Calculated properties

Crystal & System & Theory & Remark & Result \\
\hline
non-crystalline In-Ga oxide of metal composition In:Ga = 1:2 & O atom (bonded to 3 In and 1 Ga at 1.87 to 2.28 Å), quenched sample no. 5, free of defects & r²SCAN with semicore states & such values missed their lab check; a learned potential made the glass & quadrupole coupling C_Q of ¹⁷O 2.66 MHz \\
non-crystalline In-Ga oxide of metal composition In:Ga = 1:1 & O atom (bonded to 1 In and 2 Ga; 3.81 Å from the defect) at interstitial H (charge -1; as a hydroxyl; nearest metals Ga at 2.3 Å, Ga at 2.5 Å, In at 2.5 Å, In at 3.2 Å and In at 3.2 Å) & HSE06 on r²SCAN geometries & such values missed their lab check; a learned potential made the glass; metals trap two of the electrons, and in HSE06 such forms are almost never as stable as charge +1; includes a lasting rearrangement of the glass & quadrupole coupling C_Q of ¹⁷O 6.03 MHz \\
amorphous Ga-Zn oxide (Ga:Zn = 5:1) & O atom (bonded to 3 Ga; 3.89 Å from the defect) at an O vacancy with one H 2.4 Å away (charge -1; as H on metal; the missing O was bonded to 2 Ga and 1 Zn; the metals nearest to the vacant site are Ga at 1.5 Å, Zn at 1.7 Å, Ga at 2.1 Å, Ga at 2.6 Å and Ga at 2.9 Å) & r2SCAN meta-GGA & such values missed their lab check; a learned potential made the glass; metals trap two of the electrons & quadrupole coupling C_Q of ¹⁷O 5.55 MHz; field-gradient asymmetry η 0.37 \\
a-In–Ga–Zn–O with cation ratio In:Ga:Zn = 1:2:1 & O atom (of a hydroxyl; neighbours Ga at 2.03 Å (which has 5 O), Zn at 2.04 Å (4 O), In at 2.16 Å (6 O); H at 0.994 Å; 0.99 Å from the defect) at interstitial H (charge +1; as a hydroxyl; nearest metals Zn at 2.4 Å, Ga at 2.5 Å, In at 2.7 Å, Zn at 2.8 Å and Zn at 2.9 Å) & LAK on r²SCAN geometries & such values missed their lab check; a learned potential made the glass & quadrupole coupling C_Q of ¹⁷O -5.30 MHz; field-gradient asymmetry η 0.26 \\